Relaxed structures from a DFT study of these cases:
- C on O's site with added F near the interface of amorphous SiO2 on amorphous InGaZnO4
- C on O's site near the interface of amorphous SiO2 on amorphous InGaZnO4

They can include metastable forms and reference structures, such as a clean host or a free molecule. Learned potentials proposed many of the starting structures, and made any amorphous part.

A periodic cell (CGa20In20O149Si35Zn20, charge +4), relaxed in r2SCAN:
245
Lattice="11 0 0 0 11 0 0 0 26.3236" pbc="T T T"
Si 9.37 10.06 0.138
O 7.713 10.009 0.281
O 4.703 10.185 0.255
O 6.723 1.803 0.361
Zn 0.551 5.657 0.435
Zn 8.755 2.099 0.513
O 9.936 0.533 0.561
O 4.633 3.635 0.604
O 1.642 7.348 0.571
O 1.993 2.363 0.658
Ga 6.263 0.096 0.794
O 1.965 10.259 0.757
O 9.647 5.902 0.886
In 5.512 5.693 1.025
O 10.114 9.009 1.141
O 6.738 7.406 1.199
In 0.844 0.806 1.567
In 8.796 7.486 1.752
Zn 2.913 3.645 1.908
Ga 0.983 8.613 1.898
O 9.068 3.168 2.079
O 1.076 4.676 2.132
O 4.231 5.465 2.639
O 6.141 10.702 2.564
Zn 4.574 9.437 2.653
Ga 10.687 3.593 2.782
O 2.722 8.529 2.827
O 5.97 2.693 3.147
O 10.935 7.447 3.115
O 0.632 10.249 3.115
O 0.494 2.003 3.233
Zn 7.829 2.467 3.338
O 3.621 0.009 3.431
O 8.172 8.451 3.503
O 6.875 5.287 3.618
O 3.403 3.125 3.732
Zn 3.6 6.998 3.691
Ga 5.173 4.266 3.757
Zn 0.847 5.856 3.773
Zn 7.615 10.265 3.785
Ga 2.243 10.023 4.037
O 8.643 0.87 4.123
In 5.201 1.077 4.124
Zn 6.724 7.158 4.073
O 5.122 8.201 4.268
O 10.364 4.48 4.434
In 10.688 0.621 4.675
In 9.788 8.106 4.803
O 2.374 6.146 4.969
In 8.351 4.771 5.144
Ga 2.669 2.308 5.176
O 1.762 0.715 5.409
O 6.459 10.837 5.379
O 7.286 3.01 5.556
O 4.894 4.769 5.569
O 2.163 9.087 5.584
O 8.103 6.784 5.67
O 9.971 9.912 5.769
Zn 5.337 9.247 5.933
O 4.389 1.917 5.984
O 10.994 6.971 6.09
In 8.022 1.115 6.318
O 10.099 1.853 6.339
Zn 10.884 3.654 6.256
Ga 1.771 7.484 6.328
O 1.907 3.569 6.434
Ga 3.229 5.061 6.4
Ga 5.684 3.402 6.673
Zn 6.676 6.47 7.049
O 9.412 4.705 7.177
In 2.149 10.527 7.183
O 4.205 10.129 7.25
O 6.25 8.251 7.404
O 2.878 6.532 7.472
Ga 10.009 6.425 7.566
Zn 10.465 9.505 7.604
Ga 4.739 0.822 7.65
O 6.257 1.863 7.731
O 6.664 4.714 7.708
O 4.031 4 7.927
O 9.256 8.034 8.133
O 1.329 8.644 8.062
O 8.011 10.793 8.112
Ga 7.684 9.001 8.243
O 0.461 0.017 8.328
Zn 10.479 1.646 8.344
O 3.014 1.298 8.392
Ga 2.461 3.093 8.459
O 8.703 2.293 8.722
Ga 8.004 3.994 8.764
O 0.3 5.983 8.821
O 0.659 3.171 9.038
Ga 7.214 1.164 9.323
In 1.942 7.107 9.331
O 5.388 0.242 9.55
Zn 5.064 4.182 9.661
Ga 10.72 4.581 9.884
O 8.866 5.289 9.857
O 5.864 6.22 9.871
C 4.812 6.929 9.911
In 5.022 9.184 9.943
Zn 1.033 9.924 10.005
O 6.739 3.27 10.141
O 7.322 8.648 10.085
O 3.724 6.307 10.175
O 3.381 3.179 10.327
In 3.539 1.07 10.536
O 3.006 10.043 10.52
Ga 8.059 6.856 10.645
O 10.501 10.828 10.767
O 7.701 0.709 11.089
O 1.432 8.21 11.087
O 0.678 5.083 11.394
In 8.715 9.873 11.359
O 9.79 2.9 11.546
O 9.457 7.796 11.453
Zn 2.197 3.756 11.693
Ga 10.705 1.276 11.883
In 7.7 2.645 11.949
O 1.484 1.85 12.099
O 4.956 8.544 12.241
O 7.297 6.435 12.276
O 4.077 0.489 12.437
In 0.303 7.075 12.389
In 2.84 9.233 12.653
Ga 5.631 6.844 12.809
O 5.785 2.684 12.9
Zn 10.774 4.068 12.863
O 4.408 5.528 13.149
O 9.924 0.122 13.279
O 7.668 9.443 13.252
Si 5.006 1.334 13.431
Zn 8.62 7.718 13.432
O 2.227 7.104 13.469
O 2.191 4.331 13.563
O 10.128 5.742 13.633
O 10.528 8.524 13.762
Ga 5.801 9.425 13.772
O 1.413 10.462 13.768
Si 2.931 5.731 13.915
O 6.067 0.276 14.032
Zn 8.031 0.244 14.137
O 8.27 2.196 14.052
Si 10.87 10.046 14.136
In 1.848 1.737 14.215
O 10.877 2.697 14.207
O 4.007 2.069 14.513
O 6.118 7.608 14.501
O 4.02 9.446 14.549
In 5.047 3.891 14.609
Si 9.479 2.675 15.047
O 6.519 5.084 15.156
Si 9.698 5.637 15.203
O 8.488 6.771 15.315
O 9.128 4.177 15.533
O 3.447 5.616 15.488
Si 6.85 6.577 15.568
O 10.399 10.285 15.677
O 1.748 1.878 16.202
O 10.951 5.912 16.153
Si 3.995 9.65 16.18
O 9.631 1.715 16.328
O 7.906 10.847 16.446
O 5.408 10.387 16.464
Si 9.513 0.15 16.717
O 2.736 10.49 16.697
O 4.403 3.737 16.858
O 6.488 7.037 17.048
O 4.115 8.258 16.973
Si 3.461 5.098 17.053
Si 6.519 0.172 17.302
Si 2.353 0.947 17.344
O 6.197 1.774 17.263
O 1.956 4.832 17.528
Si 0.493 5.557 17.64
Si 4.918 2.549 17.921
Si 5.14 7.401 17.89
O 3.708 1.518 18.053
O 4.284 6.025 18.078
O 9.897 10.809 18.222
O 0.66 7.004 18.317
O 10.472 4.604 18.447
O 1.297 0.798 18.541
O 6.569 10.63 18.82
Si 10.84 0.714 19.207
O 5.719 8.136 19.207
O 10.032 2.111 19.291
O 5.348 3.244 19.299
O 2.67 8.129 19.624
Si 10.285 3.633 19.741
Si 1.226 7.407 19.764
Si 5.899 9.616 19.909
O 4.377 10.011 20.302
O 3.121 4.007 20.402
O 0.217 8.431 20.492
O 0.035 0.048 20.649
O 0.638 3.583 20.602
Si 4.707 3.899 20.64
O 1.415 6.069 20.634
O 9.071 4.169 20.689
O 5.242 5.415 20.856
Si 3.366 8.89 20.885
Si 1.783 4.575 21.093
O 6.714 9.646 21.291
Si 0.605 9.733 21.388
O 2.203 9.688 21.671
O 4.098 7.734 21.784
O 5 2.983 21.934
Si 5.004 6.424 22.103
Si 8.813 3.933 22.269
O 7.535 3.002 22.529
O 6.479 6.916 22.511
O 1.917 4.616 22.697
O 6.088 0.781 22.803
O 10.909 9.682 22.822
Si 6.787 10.32 22.791
O 10.165 3.335 22.919
O 8.911 7.989 22.904
Si 6.102 2.379 22.952
O 8.382 10.571 23.03
O 8.554 5.346 23.1
O 4.343 5.524 23.308
Si 7.868 6.834 23.284
Si 9.456 9.438 23.418
Si 2.928 4.952 23.896
O 6.169 9.393 23.951
O 5.731 2.804 24.483
Si 10.598 3.281 24.479
O 0.757 2.167 24.693
O 2.99 3.562 24.762
O 2.386 6.193 24.805
O 7.623 6.866 24.899
O 9.693 9.483 25.011
O 10.948 4.747 25.109
O 2.924 8.943 25.113
O 3.016 0.784 25.166
O 9.159 3 25.231
Si 2.245 2.237 25.362
In 8.731 5.113 25.564
In 6.217 8.351 25.68
Si 2.842 7.433 25.753
Si 3.142 10.341 25.943
Si 5.907 3.125 26.059
O 4.404 7.146 26.204
O 6.881 4.437 26.28

A periodic cell (CGa20In20O149Si35Zn20, charge +4), relaxed in r2SCAN:
245
Lattice="11 0 0 0 11 0 0 0 26.3236" pbc="T T T"
Si 9.38 10.012 0.173
O 4.713 10.126 0.241
O 7.723 9.96 0.313
O 6.725 1.746 0.354
Zn 8.763 2.035 0.518
Zn 0.522 5.608 0.462
O 9.957 0.477 0.61
O 4.64 3.571 0.619
O 1.622 7.291 0.582
O 2.002 2.3 0.666
Ga 6.264 0.041 0.809
O 1.989 10.195 0.751
O 9.614 5.828 0.926
In 5.493 5.638 1.055
O 6.701 7.365 1.203
O 10.104 8.937 1.168
In 0.894 0.73 1.597
In 8.748 7.438 1.744
Zn 2.922 3.571 1.922
Ga 0.974 8.544 1.926
O 9.049 3.029 2.145
O 1.052 4.572 2.139
O 6.106 10.647 2.577
O 4.177 5.357 2.65
Zn 4.534 9.366 2.663
Ga 10.672 3.492 2.81
O 2.687 8.431 2.867
O 10.936 7.337 3.117
O 0.671 10.17 3.102
O 5.98 2.598 3.18
O 0.503 1.917 3.284
Zn 7.823 2.276 3.386
O 3.568 10.916 3.447
O 8.154 8.37 3.532
O 6.827 5.233 3.599
O 3.399 2.968 3.743
Zn 0.859 5.754 3.743
Zn 3.591 6.917 3.722
Ga 5.164 4.173 3.752
Zn 7.492 10.137 3.865
In 5.129 1.008 4.136
Zn 6.691 7.096 4.141
Ga 2.223 9.905 4.124
O 8.605 0.698 4.236
O 5.094 8.135 4.255
O 10.339 4.384 4.459
In 10.678 0.523 4.679
In 9.779 7.938 4.791
O 2.316 6.093 4.989
In 8.31 4.672 5.076
Ga 2.635 2.187 5.2
O 6.329 10.746 5.419
O 1.768 0.57 5.465
O 4.841 4.656 5.546
O 7.264 2.935 5.599
O 8.129 6.67 5.644
O 10.536 9.647 5.596
O 2.535 8.952 5.682
O 4.34 1.799 6.047
Zn 5.146 9.181 5.982
O 10.904 6.866 6.22
Zn 10.829 3.515 6.261
In 7.957 1.021 6.399
O 10.076 1.712 6.397
O 1.847 3.47 6.413
Ga 3.174 4.967 6.365
Ga 1.693 7.439 6.366
Ga 5.642 3.33 6.686
O 9.354 4.544 7.222
Zn 6.829 6.4 7.158
O 6.174 8.145 7.257
In 2.18 10.417 7.259
O 2.721 6.356 7.504
Zn 10.41 9.689 7.494
O 8.558 10.278 7.569
O 6.276 1.741 7.747
Ga 9.949 6.266 7.68
O 4.261 10.042 7.662
Ga 4.656 0.853 7.797
O 6.617 4.628 7.762
O 3.993 3.886 7.862
O 1.194 8.554 8.003
Ga 7.563 8.887 8.157
O 2.912 1.276 8.446
Zn 10.422 1.552 8.427
Ga 2.382 3.06 8.427
O 0.524 10.985 8.407
O 8.549 7.253 8.518
Ga 8.076 3.887 8.637
O 8.577 2.097 8.774
O 0.603 3.094 9.043
O 0.185 5.908 8.986
In 1.905 7.037 9.313
Zn 4.949 4.352 9.595
Ga 6.898 1.489 9.659
O 5.213 0.59 9.754
C 5.035 6.375 9.823
O 6.199 6.872 9.847
O 4.08 7.276 9.835
O 7.049 9.442 9.841
In 4.92 9.421 9.94
O 8.855 4.93 10.036
Ga 10.716 4.406 10.066
Zn 0.96 9.915 10.058
O 6.635 3.332 10.156
O 3.297 3.299 10.29
Ga 8.174 6.659 10.431
O 2.933 10.122 10.636
In 3.305 1.198 10.676
O 10.438 10.93 10.754
O 1.402 8.195 10.989
O 9.346 7.88 11.244
In 8.597 9.993 11.159
O 7.705 0.975 11.321
O 0.775 5.158 11.425
O 9.957 3.042 11.541
Zn 2.316 3.895 11.757
Ga 10.734 1.363 11.884
In 7.79 3.047 11.951
O 1.555 1.88 12.1
O 7.364 6.416 12.178
O 4.985 8.645 12.179
In 0.243 7.149 12.301
O 4.106 0.584 12.487
Ga 5.711 6.946 12.695
In 2.872 9.266 12.697
O 5.821 2.825 12.932
Zn 0.027 4.177 13.002
O 4.42 5.694 13.098
O 7.658 9.558 13.068
O 9.989 0.291 13.3
Zn 8.561 7.802 13.267
Si 5.051 1.456 13.441
O 2.217 7.244 13.457
Zn 8.02 0.5 13.64
O 2.224 4.486 13.59
O 10.177 5.82 13.616
O 10.452 8.628 13.592
Ga 5.839 9.546 13.722
O 1.407 10.476 13.778
O 8.347 2.421 13.94
Si 2.973 5.896 13.909
O 6.118 0.394 14.054
Si 10.831 10.107 14.1
O 10.97 2.741 14.23
In 1.895 1.664 14.251
O 6.212 7.718 14.393
O 4.022 2.174 14.514
O 4.075 9.524 14.543
In 5.052 4.011 14.607
Si 9.536 2.754 15.018
O 6.55 5.196 15.104
Si 9.732 5.737 15.188
O 8.525 6.867 15.263
O 9.216 4.256 15.535
O 3.511 5.743 15.473
Si 6.89 6.691 15.507
O 10.348 10.259 15.636
O 9.588 1.714 16.235
O 1.747 1.936 16.222
O 10.974 6.02 16.154
Si 4.02 9.734 16.18
O 5.405 10.48 16.503
O 7.901 10.831 16.584
Si 9.491 0.156 16.682
O 2.745 10.57 16.666
O 4.438 3.829 16.842
Si 3.5 5.194 17.039
O 6.495 7.167 16.974
O 4.106 8.336 16.966
O 6.238 1.854 17.267
Si 6.528 0.241 17.354
Si 2.383 1.016 17.359
O 1.991 4.921 17.49
Si 0.513 5.616 17.633
Si 4.956 2.631 17.905
Si 5.165 7.494 17.861
O 3.748 1.598 18.028
O 4.333 6.107 18.066
O 10.009 10.842 18.158
O 10.514 4.628 18.431
O 0.662 7.04 18.355
O 1.373 0.87 18.592
O 6.501 10.749 18.895
Si 10.886 0.745 19.186
O 5.74 8.214 19.184
O 10.054 2.133 19.256
O 5.371 3.321 19.29
Si 10.31 3.649 19.722
O 2.668 8.132 19.679
Si 1.218 7.419 19.811
Si 5.883 9.671 19.942
O 3.136 4.047 20.395
O 4.361 10.021 20.368
O 0.205 8.442 20.534
O 0.046 0.065 20.629
O 0.656 3.58 20.592
Si 4.72 3.934 20.642
O 9.098 4.176 20.681
O 1.393 6.074 20.675
O 5.253 5.446 20.883
Si 3.355 8.896 20.943
Si 1.79 4.577 21.1
O 6.712 9.651 21.319
Si 0.592 9.761 21.404
O 2.185 9.696 21.718
O 4.091 7.74 21.841
O 5.009 2.996 21.924
Si 5.002 6.431 22.145
Si 8.825 3.929 22.259
O 7.543 2.998 22.51
O 6.473 6.923 22.566
O 1.929 4.574 22.704
O 6.075 0.784 22.811
O 10.879 9.738 22.829
Si 6.767 10.318 22.823
Si 6.108 2.382 22.944
O 10.164 3.319 22.926
O 8.914 7.991 22.927
O 8.559 5.339 23.098
O 8.355 10.568 23.097
O 4.343 5.505 23.334
Si 7.88 6.827 23.306
Si 9.447 9.442 23.449
Si 2.933 4.908 23.91
O 6.134 9.395 23.98
O 5.75 2.806 24.48
Si 10.593 3.246 24.487
O 0.757 2.136 24.699
O 2.995 3.513 24.772
O 2.37 6.136 24.821
O 7.641 6.846 24.924
O 9.713 9.459 25.038
O 10.929 4.713 25.125
O 2.925 8.88 25.109
O 3.015 0.732 25.158
O 9.158 2.952 25.245
Si 2.247 2.186 25.364
In 8.72 5.071 25.57
In 6.183 8.309 25.683
Si 2.825 7.377 25.765
Si 3.15 10.284 25.93
Si 5.917 3.08 26.067
O 4.383 7.086 26.227
O 6.883 4.396 26.311

A periodic cell (CGa20In20O149Si35Zn20, charge +6), relaxed in r2SCAN:
245
Lattice="11 0 0 0 11 0 0 0 26.3236" pbc="T T T"
Si 9.39 10.071 0.086
Zn 0.688 5.761 0.305
O 7.734 10.072 0.273
O 9.957 0.564 0.439
Zn 8.771 2.089 0.351
O 6.75 1.88 0.464
O 1.843 7.392 0.541
O 4.663 10.32 0.451
O 2.064 2.386 0.659
O 4.681 3.738 0.657
O 1.924 10.308 0.74
Ga 6.309 0.144 0.839
O 9.802 5.971 0.926
In 5.659 5.789 1.093
O 10.19 9.089 1.113
O 6.949 7.457 1.17
In 0.788 0.912 1.492
Ga 1.147 8.716 1.722
O 9.116 3.314 1.821
Zn 2.982 3.718 1.846
In 8.952 7.54 1.852
O 1.175 4.791 2.025
Ga 10.67 3.828 2.599
Zn 4.584 9.683 2.626
O 6.235 10.845 2.643
O 4.325 5.714 2.666
O 2.764 8.78 2.859
Zn 7.798 2.737 3.008
O 0.157 7.601 2.981
O 0.468 2.22 3.083
O 5.969 2.945 3.244
O 0.539 10.431 3.172
O 3.653 0.241 3.509
O 6.922 5.518 3.584
Zn 0.954 5.953 3.621
O 8.417 8.597 3.619
O 3.4 3.467 3.742
Zn 3.688 7.235 3.653
Ga 5.191 4.531 3.839
Zn 7.75 10.432 3.878
Ga 2.215 10.282 4.015
In 5.31 1.249 4.146
O 8.524 1.25 4.055
Zn 6.859 7.41 4.194
O 10.327 4.699 4.272
O 5.194 8.418 4.279
In 10.376 8.767 4.518
In 10.586 1.039 4.571
O 2.4 6.344 4.909
Ga 2.661 2.512 5.076
In 8.326 5.016 5.146
O 1.685 0.959 5.296
O 6.532 0.039 5.446
O 1.708 9.287 5.512
O 9.772 10.366 5.641
O 7.175 3.367 5.74
O 4.914 5.09 5.704
O 4.35 2.165 5.936
Zn 5.424 9.457 5.905
O 7.707 6.863 5.954
O 10.902 7.336 6.009
Zn 10.881 3.956 6.137
Ga 1.723 7.588 6.193
In 7.957 1.492 6.302
O 10.058 2.165 6.293
O 1.86 3.75 6.33
Ga 3.146 5.191 6.376
Ga 5.615 3.614 6.793
O 4.01 10.392 6.95
O 9.453 4.961 7.053
Zn 6.219 6.491 7.083
In 1.822 10.791 7.059
Ga 9.802 6.741 7.373
Ga 4.556 1.069 7.542
O 2.659 6.626 7.458
Zn 9.687 10.085 7.556
O 6.139 1.984 7.741
O 5.785 8.38 7.665
O 3.896 4.145 7.945
O 9.087 8.282 8.047
O 6.423 4.844 8.129
O 7.805 10.673 8.215
O 0.161 0.112 8.257
O 2.808 1.4 8.3
Zn 10.413 1.893 8.277
O 1.981 9.044 8.345
Ga 2.373 3.2 8.447
Ga 7.393 8.871 8.475
O 8.532 2.269 8.572
O 0.085 6.366 8.792
O 0.574 3.386 8.914
In 4.132 9.431 8.893
Ga 7.812 3.924 8.966
Ga 7.025 1.074 9.31
In 1.851 7.222 9.348
O 5.124 0.307 9.366
Zn 5.005 4.177 9.708
Ga 10.708 4.83 9.713
O 4.043 7.457 9.799
O 8.848 5.161 9.926
Zn 0.943 10.013 9.899
O 7.342 8.281 10.238
O 6.638 3.107 10.252
O 3.275 3.222 10.314
O 2.82 10.211 10.525
In 3.476 1.152 10.609
Ga 8.235 6.714 10.829
C 4.652 7.023 10.842
O 10.432 10.674 10.828
O 5.164 5.861 10.857
O 7.55 0.507 11.046
O 1.567 8.122 11.218
O 0.593 5.022 11.344
In 8.637 9.71 11.392
O 9.674 2.629 11.581
O 9.588 7.702 11.586
Zn 2.018 3.671 11.709
O 4.753 7.733 11.924
Ga 10.698 1.101 11.974
In 7.627 2.389 12.023
O 1.479 1.731 12.067
O 4.09 0.324 12.44
O 7.493 6.182 12.432
In 0.442 6.964 12.531
In 2.862 9.371 12.559
Zn 10.491 3.961 12.731
O 5.743 2.501 12.953
Ga 5.784 6.324 12.954
O 4.462 5.148 13.388
O 7.708 9.246 13.389
O 9.941 10.952 13.367
Si 5.008 1.133 13.479
O 2.278 6.76 13.537
O 2.198 4.023 13.633
Zn 8.764 7.576 13.558
O 10.161 5.608 13.683
O 1.455 10.401 13.798
O 10.64 8.38 13.908
O 6.136 0.127 14.027
Si 2.949 5.417 14.046
O 8.234 2.079 14.134
O 10.825 2.594 14.14
Zn 8.109 0.123 14.209
Ga 6.025 9.263 14.246
Si 10.95 9.922 14.226
In 1.848 1.833 14.252
O 4.108 9.176 14.429
O 6.159 7.367 14.547
O 4.036 1.811 14.616
In 5.129 3.6 14.815
Si 9.49 2.549 15.078
O 6.592 4.89 15.179
Si 9.775 5.482 15.267
O 8.552 6.609 15.424
O 9.174 4.039 15.605
O 3.388 5.371 15.625
Si 6.923 6.365 15.653
O 10.516 10.167 15.774
Si 4.023 9.394 16.089
O 1.751 1.752 16.245
O 0.062 5.745 16.166
O 9.677 1.576 16.341
O 5.588 9.981 16.259
O 7.967 10.699 16.388
O 2.881 10.376 16.56
Si 9.568 0.019 16.761
O 4.411 3.538 16.968
O 4.12 8.054 16.955
O 6.497 6.849 17.103
O 6.094 1.508 17.177
Si 3.452 4.898 17.183
Si 6.546 10.939 17.208
Si 2.369 0.751 17.317
O 1.961 4.657 17.697
Si 0.52 5.437 17.695
Si 5.141 7.226 17.933
Si 4.904 2.308 17.995
O 3.669 1.313 18.129
O 4.3 5.855 18.156
O 0.666 6.907 18.326
O 9.816 10.682 18.292
O 1.291 0.403 18.444
O 10.449 4.515 18.457
O 6.549 10.427 18.718
Si 10.881 0.534 19.209
O 10.203 1.991 19.229
O 5.713 7.996 19.228
O 5.39 2.99 19.359
O 2.681 8.078 19.58
Si 10.344 3.508 19.731
Si 1.252 7.33 19.762
Si 5.908 9.492 19.898
O 4.399 9.922 20.275
O 3.189 3.909 20.419
O 0.252 8.336 20.527
O 0.69 3.536 20.601
O 9.074 3.954 20.639
O 1.509 6.002 20.622
Si 4.771 3.765 20.665
O 0.099 10.949 20.678
O 5.349 5.276 20.828
Si 3.398 8.791 20.858
Si 1.85 4.508 21.092
O 6.742 9.621 21.26
Si 0.664 9.633 21.423
O 4.154 7.614 21.707
O 2.261 9.568 21.697
O 5.036 2.911 22.002
Si 5.093 6.332 22.04
Si 8.86 3.847 22.235
O 6.547 6.877 22.448
O 7.588 2.936 22.59
O 1.989 4.585 22.701
O 8.964 7.951 22.821
Si 6.843 10.285 22.767
O 6.134 0.735 22.867
O 10.247 3.305 22.871
O 10.98 9.618 22.867
Si 6.153 2.333 23.014
O 8.636 5.304 22.957
O 8.444 10.533 22.967
Si 7.955 6.76 23.185
O 4.445 5.464 23.273
Si 9.492 9.382 23.376
Si 3.023 4.952 23.874
O 6.24 9.35 23.933
Si 10.663 3.341 24.427
O 5.785 2.782 24.549
O 0.805 2.222 24.713
O 3.067 3.59 24.787
O 2.531 6.232 24.776
O 7.74 6.791 24.814
O 9.628 9.395 24.988
O 0.004 4.815 25.056
O 3.059 9.008 25.136
O 3.051 0.813 25.169
O 9.207 3.088 25.161
Si 2.3 2.275 25.357
In 8.819 5.148 25.642
In 6.45 8.31 25.626
Si 3.033 7.47 25.706
Si 3.184 10.401 25.976
Si 5.939 3.192 26.103
O 4.589 7.194 26.163
O 6.938 4.485 26.316

A periodic cell (CGa20In20O149Si35Zn20, charge +6), relaxed in r2SCAN:
245
Lattice="11 0 0 0 11 0 0 0 26.3236" pbc="T T T"
Si 9.335 10.037 0.109
O 6.695 1.853 0.32
O 7.675 10.012 0.257
Zn 8.724 2.118 0.43
Zn 0.601 5.68 0.371
O 4.595 10.251 0.367
O 9.87 0.534 0.504
O 1.707 7.35 0.512
O 1.962 2.347 0.621
O 4.61 3.698 0.565
Ga 6.24 0.133 0.694
O 1.88 10.271 0.741
In 5.483 5.75 0.948
O 9.71 5.943 0.917
O 10.099 9.025 1.139
O 6.768 7.433 1.175
In 0.727 0.853 1.496
Ga 1.05 8.653 1.742
In 8.8 7.474 1.837
O 9.146 3.261 1.936
Zn 2.981 3.577 1.853
O 1.194 4.724 2.091
Zn 4.616 9.506 2.51
O 6.127 10.888 2.498
Ga 10.733 3.709 2.688
O 4.381 5.545 2.714
O 2.757 8.634 2.773
O 0.107 7.513 3.024
O 0.498 2.096 3.146
O 6.103 3.004 3.101
O 0.582 10.316 3.147
Zn 7.938 2.613 3.244
O 3.435 2.76 3.559
O 7.197 5.594 3.618
O 8.399 8.594 3.594
Zn 0.947 5.909 3.701
Zn 3.65 7.101 3.652
Zn 7.631 10.394 3.707
Ga 5.595 4.631 3.769
In 5.162 1.371 3.912
O 3.881 10.742 3.948
O 8.666 1.025 4.029
Ga 2.215 10.061 4.011
O 5.202 8.253 4.176
Zn 6.929 7.449 4.3
O 10.437 4.59 4.38
In 10.69 0.855 4.644
In 10.325 8.614 4.597
O 2.417 6.249 4.969
Ga 2.679 2.326 5.138
O 6.459 0.063 5.222
In 8.499 4.973 5.207
O 1.73 0.773 5.388
Zn 4.999 9.728 5.416
O 7.347 3.206 5.542
O 1.697 9.116 5.497
O 5.032 4.944 5.605
O 9.841 10.216 5.764
O 4.397 2.054 5.968
O 7.85 6.848 5.98
O 10.892 7.142 6.063
In 8.006 1.208 6.223
Zn 10.933 3.809 6.233
O 10.088 2.047 6.293
O 1.942 3.654 6.31
Ga 3.254 5.108 6.334
Ga 1.701 7.519 6.386
Ga 5.736 3.352 6.609
Zn 6.341 6.167 6.867
O 4.102 10.205 7.018
In 2.015 10.556 7.146
O 9.454 4.844 7.228
O 2.894 6.549 7.45
Ga 4.687 0.82 7.623
O 6.278 1.804 7.626
Ga 9.939 6.644 7.564
Zn 9.944 9.906 7.668
O 3.982 4.074 7.904
O 6.548 4.559 7.892
O 7.917 10.663 8.065
O 6.032 7.659 8.201
O 1.484 8.733 8.157
O 0.344 0.06 8.318
Zn 10.511 1.762 8.257
O 9.146 8.162 8.274
O 2.927 1.321 8.373
Ga 2.457 3.138 8.388
Ga 7.507 8.936 8.527
O 8.677 2.197 8.612
Ga 8.045 3.912 8.757
O 0.329 6.219 8.798
O 0.66 3.291 8.879
Ga 7.167 1.138 9.294
In 2.184 7.175 9.309
C 5.522 7.167 9.335
O 5.304 0.392 9.438
Zn 5.147 3.877 9.531
Ga 10.824 4.732 9.727
O 4.402 7.603 9.735
O 8.941 5.096 9.929
Zn 1.001 9.757 9.92
O 6.173 6.286 9.989
O 6.801 3.131 10.16
O 3.336 3.244 10.294
O 7.069 8.908 10.322
In 3.177 1.13 10.584
In 5.12 9.773 10.699
O 2.891 10.067 10.747
Ga 8.054 6.499 10.808
O 10.533 10.596 10.827
O 7.65 0.595 11.059
O 1.537 7.991 11.11
O 0.655 4.994 11.358
O 9.35 7.661 11.422
In 8.695 9.788 11.48
O 9.814 2.666 11.564
Zn 2.209 3.767 11.732
Ga 10.743 1.088 11.889
O 1.546 1.727 12.043
In 7.762 2.488 11.988
O 4.526 0.495 12.078
In 0.244 6.941 12.341
O 7.291 6.278 12.448
O 4.916 8.489 12.404
Zn 10.702 3.935 12.791
In 2.719 9.011 12.791
Ga 5.611 6.761 12.877
O 5.92 2.688 12.992
O 4.343 5.474 13.132
Si 5.117 1.298 13.329
O 9.894 10.998 13.287
O 7.632 9.352 13.381
Zn 8.585 7.631 13.515
O 2.139 4.264 13.586
O 10.098 5.61 13.602
O 2.144 7.014 13.553
O 10.513 8.42 13.696
O 1.378 10.38 13.812
Si 2.893 5.649 13.96
Ga 5.774 9.338 13.998
O 6.036 0.216 14.094
O 8.315 2.055 14.097
O 10.91 2.581 14.173
Si 10.833 9.931 14.153
Zn 8.005 0.14 14.283
In 1.829 1.65 14.257
O 3.946 1.981 14.257
O 6.082 7.5 14.586
O 3.952 9.382 14.632
In 5.018 3.796 14.65
Si 9.533 2.55 15.062
O 6.487 4.979 15.23
Si 9.711 5.519 15.193
O 8.486 6.641 15.333
O 9.175 4.051 15.536
O 3.46 5.52 15.501
Si 6.85 6.463 15.638
O 10.345 10.113 15.69
O 10.979 5.839 16.107
O 1.86 1.834 16.233
O 9.736 1.581 16.326
Si 3.971 9.563 16.275
O 5.431 10.263 16.469
O 7.911 10.79 16.466
Si 9.533 0.034 16.75
O 4.37 3.621 16.846
O 2.737 10.416 16.809
O 4.123 8.161 17.035
Si 3.464 5.013 17.079
O 6.523 6.966 17.11
Si 6.514 0.089 17.327
O 6.177 1.686 17.265
Si 2.372 0.896 17.417
O 1.954 4.796 17.542
Si 0.485 5.517 17.621
Si 5.164 7.308 17.949
Si 4.923 2.478 17.952
O 3.725 1.443 18.144
O 4.326 5.914 18.091
O 0.62 6.972 18.289
O 9.91 10.713 18.255
O 10.459 4.546 18.392
O 1.271 0.784 18.564
O 6.569 10.55 18.837
Si 10.816 0.676 19.23
O 9.989 2.061 19.264
O 5.365 3.238 19.285
O 5.729 8.055 19.262
O 2.636 8.062 19.619
Si 10.279 3.585 19.697
Si 1.171 7.375 19.748
Si 5.882 9.553 19.937
O 4.35 9.949 20.271
O 3.13 4.056 20.356
O 0.65 3.519 20.535
O 0.185 8.424 20.472
Si 4.71 3.909 20.616
O 9.071 4.144 20.633
O 1.317 6.029 20.614
O 0.017 0.038 20.68
O 5.289 5.407 20.848
Si 3.335 8.838 20.87
Si 1.759 4.547 21.047
O 6.675 9.628 21.329
Si 0.589 9.707 21.389
O 2.186 9.648 21.661
O 4.072 7.694 21.781
O 4.968 2.978 21.906
Si 5.004 6.404 22.096
Si 8.805 3.929 22.211
O 7.519 3.011 22.482
O 6.446 6.935 22.565
O 1.9 4.578 22.654
O 6.076 0.803 22.803
O 8.887 7.999 22.843
O 10.905 9.661 22.832
Si 6.768 10.343 22.804
Si 6.087 2.402 22.918
O 10.161 3.34 22.867
O 8.56 5.348 23.016
O 8.367 10.574 23.039
Si 7.886 6.814 23.235
O 4.339 5.478 23.278
Si 9.438 9.427 23.394
Si 2.914 4.93 23.844
O 6.123 9.474 24.003
O 5.714 2.857 24.447
Si 10.572 3.299 24.426
O 0.709 2.166 24.67
O 2.956 3.557 24.741
O 2.393 6.199 24.741
O 7.7 6.849 24.867
O 9.646 9.426 24.998
O 2.967 0.78 25.137
O 10.938 4.755 25.089
O 2.913 8.975 25.084
O 9.121 3.042 25.169
Si 2.2 2.237 25.319
In 8.761 5.136 25.606
In 6.332 8.321 25.624
Si 2.875 7.444 25.662
Si 3.091 10.359 25.929
Si 5.891 3.18 26.014
O 4.44 7.181 26.114
O 6.872 4.481 26.268
